r²SCAN gives NbW<sub>5</sub> (Cmmm, orthorhombic) a resistivity rise at 300 K of 0.37 % per K, a resistivity at 77 K of 0.60 μΩ cm, a resistivity of 8nm wire along best of three axes at 300 K of 16 μΩ cm, a current weighted mean free path at 300 K of 23 nm, a Drude lifetime at 300 K of 22 fs and an electronic thermal conductivity by Wiedemann Franz at 300 K of 150 W/(m K).
r²SCAN gives VNiP (Pnma, orthorhombic) a highest phonon frequency of 420 cm-1, a mean phonon frequency of 261 cm-1, a Debye temperature of the mean phonon frequency of 501 K, a widest phonon gap of 73 cm-1, a zero point energy of 48.6 meV/atom and an isochoric specific heat at 298 K of 0.462 J/(g K).